DFT (r2SCAN) run on Cu2S4SiZn (Pc, monoclinic) (remark: doubtful) finished: directionally averaged hole effective mass (harmonic mean) = 0.848 m_e
DFT (r2SCAN) run on Al4B3P3As4 (R3m), +0.75% uniaxial strain along [0001] finished: directionally averaged hole effective mass (harmonic mean) = 0.296 m_e, E_strain = 0.706 meV/atom, tension-positive uniaxial stress = 1.688 GPa
DFT (LDA) run on BaCl2HgO2Pb (Cm, monoclinic), constrained to the BaPbHgO2Br2 lattice (remark: doubtful) finished: directionally averaged hole effective mass (harmonic mean) = 2.511 m_e
DFT (r2SCAN) run on Na3NbS2Se2 (Cmm2, orthorhombic) (remark: doubtful) finished: directionally averaged hole effective mass (harmonic mean) = 4.593 m_e